Simulation summary

With r2SCAN+rVV10, we obtain for the etch step SF6(g) → 3 F (each on 1 Ta) + SF3 (near the surface, with no covalent bond to it), where the SF3 is held as a cation (SF6 breaking its S-F bond) on clean θ-phase TaN(0001) surface with tantalum termination (in-plane supercell area: 0.89 nm2) (remark: its electronic state is in doubt; the surface is metastable, as it has a lower form) a ZPE correction to the transition-state energy (vs. separated reactants) of -0.09 eV, a ΔZPE_ads (before reaction) of 0 eV and a ΔZPE of reaction (separated reactants → product) of -0.17 eV. With r2SCAN+rVV10, we obtain for the reaction Si-O + HF → Si-F + H-O of one molecule with one Si-O bond in non-crystalline CaMgSi2O6 (for cleavage of one typical Si–O bond of length 1.67 Å, Si center bound to 4 O, departing O bound to 2 Si and 1 Ca, angles at O of 88° and 111° to the bond) (remark: a learned potential made the glass; other bonds change too; rough, as the saddle's unstable mode wasn't resolved) a ZPE correction to the barrier measured from the separated reactants (free gas and empty glass) of 0.08 eV. Calculations on the reaction O-W(NtBu)2(NMe2)* + NH3 → O-W(NtBu)(NH2)(NHtBu)(NMe2)* (addition across a double bond; following O-H* + W(NtBu)2(NMe2)2 → O-W(NtBu)2(NMe2)* + HNMe2; the grafted W is bonded to one O of the surface) on α-cristobalite SiO2(101) with 4.9 single silanols per nm² (1.63 nm² cell) with r2SCAN+rVV10 yield a ZPE correction to the TS energy (relative to separated reactants) of -0.03 eV and a ΔZPE of reaction from the separated reactants to the product of 0.13 eV. Calculations on the etch step (*Si)(*SiH)2SiI + I(g) → (*SiH)2SiI2 + *Si• (I• breaking the Si-Si back bond) on Si(110) covered by 1 ML H (one per top Si atom) (in-plane supercell area: 1.25 nm2) with r2SCAN+rVV10 (remark: without the halogen atom's spin-orbit coupling) yield a ZPE correction to the transition-state energy (vs. separated reactants) of -0.02 eV, a ΔZPE_ads (before reaction) of 0 eV and a ΔZPE of reaction (separated reactants → product) of 0.00 eV. With r2SCAN+rVV10, we obtain for the etch step (*N)2SnF2 + HF(g) + H2O(g) → (*N)SnF3···*NH + H2O(g) (HF adding across the Sn-N back bond, with H2O as the proton's relay; once the site has reacted with 1 HF; Sn in place of the reacting Si atom; the site also has a dative bond to *NH2) on β-Si3N4(0001) with surface group densities of 6.0 nm⁻² for NH2 and 6.0 nm⁻² for NH (lateral cell size: 1.50 nm²) a zero-point energy correction to the TS energy with respect to the isolated reactants of 0.10 eV and a zero-point contribution to ΔE_rxn from separated reactants to separated products of 0.13 eV. Calculations on the reaction Si-O + HBr → Si-Br + H-O of one molecule with one Si-O bond in borophosphosilicate glass (Si28B6P4O75, B:P:Si = 3:2:14) (local geometry of one 1.62 Å bond selected for an energetically low transition state: target Si linked to 4 O, outgoing O to 1 B and 1 Si at 123° relative to the reacting bond) with r2SCAN+rVV10 (remark: the glass is a bond-switching model; rough, as the saddle's unstable mode wasn't resolved; a higher saddle may lie on the way) yield a ZPE correction to the barrier measured from the separated reactants (free gas and empty glass) of 0.14 eV. With r2SCAN+rVV10, we obtain for the reaction O-H* + MgCp2 → O-Mg(C5H5)* + CpH (first ligand exchange) on hydroxylated monoclinic HfO2(-111) with 2.3 terminal OH, 2.3 bridging OH and 2.3 H2O per nm² (1.31 nm² simulation cell) a ZPE correction to the transition state energy, referenced to the separated reactants of -0.14 eV and a zero-point vibrational energy (ZPVE) correction to the reaction energy between separated reactants and separated products of -0.05 eV. Calculations on the etch step (*Ge)2(*GeH)Ge(OH) + HCl(g) → (*Ge)(*GeH)GeCl(OH) + *GeH (HCl breaking the Ge-Ge back bond) on slab of Ge(100)-(2×1) with one OH and one H bonded to every dimer, OH lining one side of the row and H the other (at the Ge initially bonded to O at 1.80 Å and to Ge at 2.44, 2.45 and 2.52 Å, breaking its 2.45 Å bond, 1.28 nm² cell) with r2SCAN+rVV10 (remark: the saddle covers only a later part of the step) yield a zero-point energy correction to the TS energy with respect to the isolated reactants of -0.03 eV. With r2SCAN+rVV10, we obtain for the reaction Si-O + H2O → Si-OH + H-O of one molecule with one Si-O bond in non-crystalline TiSi2O6 (at a representative 1.61 Å Si–O bond, attacked Si coordinated by 4 O, leaving O by 1 Si and 1 Ti, Si–O–Ti angle 139°) (remark: a learned potential made the glass; other bonds change too; the attacked bond doesn't fully break; a higher saddle may lie on the way; counted from a lower form of the glass) a ZPE correction to the barrier measured from the separated reactants (free gas and empty glass) of 0.10 eV. With r2SCAN+rVV10, we obtain for the reaction Si-Si + CH3OH → Si-OCH3 + H-Si of one molecule with one Si-Si bond in amorphous hydrogenated silicon carbide (a-SiC:H) containing 42 at.% hydrogen (Si40C44H60 model) (one typical site, d(Si–Si) = 2.38 Å, attacked Si bound to 3 C + 1 Si, leaving Si to 3 C + 1 Si, ∠(attacked–leaving–neighbor) = 97°, 109°, 115°) (remark: the glass is a bond-switching model; other bonds change too) a ZPE correction to the barrier measured from the separated reactants (free gas and empty glass) of -0.07 eV and a zero-point energy correction to the reaction energy (relative to the free gas and the empty glass) of 0.01 eV.